CaLa2ZrSe6 [P21/c] by r2SCAN+rVV10 → net spin moment 0.00 μB/atom
Li<sub>6</sub>Cu<sub>5</sub>AuAs<sub>2</sub>OCl<sub>2</sub> [P4/mmm] by r2SCAN → net spin moment 0.00 μB/atom
ZnCo3O4 [I-42m] by r2SCAN+U → net spin moment 0.00 μB/atom
TiNiAs<sub>2</sub> [P-3m1] by r2SCAN+rVV10 → net spin moment 0.00 μB/atom
FeGaAl [Cm] by r2SCAN → net spin moment 0.00 μB/atom
YGeRuO<sub>6</sub> [P312] by r2SCAN → net spin moment 0.00 μB/atom
Ba<sub>2</sub>Sb<sub>2</sub>Te<sub>5</sub> [P2<sub>1</sub>] by r2SCAN → net spin moment 0.00 μB/atom
BaV6O16 [Cm] by r2SCAN+U → net spin moment 0.00 μB/atom